Calculated properties

Ag1 Pt2 Sn4 (R-3m), aluminum dopant on a tin site (4-fold site), 1-in-16 replacement
functional: r2SCAN
substitution energy: -0.76 eV

O6 Pt2 Ru1 (P-31m)
functional: PBEsol+DMFT
largest lasting moment of a d shell in the paramagnet: 1.731 μB
largest instantaneous moment of a d shell: 2.075 μB

H1 Se2 V1 (R3m)
functional: HSE06+D3(BJ)
median energy of the optical transitions: 4.026 eV

Al1 C1 Nb1 Ti1 (P-3m1)
functional: LDA
density of states within about 0.4 eV of the Fermi level: 0.355 states/eV per atom

Bi1 F6 Fr2, film, in (10-11) orientation,, thickness ≈ 8 Å, indices referred to the ordered cell, Br substituted for the outermost F
functional: r2SCAN-L
remark: doubtful
work function: 6.39 eV

La1 Si1 Zn1 (I-4m2), neutral interstitial lanthanum, 30-atom supercell, referenced to the pure elements
functional: SOGGA
remark: doubtful: it includes the strain energy of another functional's geometry
formation energy: 2.18 eV

Cu1 Ni1 P2 Sr1 (100) (I-4m2), 6.0 Å slab
functional: HSE06
remark: doubtful
density of states within about 0.2 eV of the Fermi level: 0.396 states/eV per atom

Ag1 Au1 Ni2 Sn4 (010) (C2/m), 4.1 Å slab
functional: PBEsol
remark: doubtful
density of states within about 0.2 eV of the Fermi level: 0.545 states/eV per atom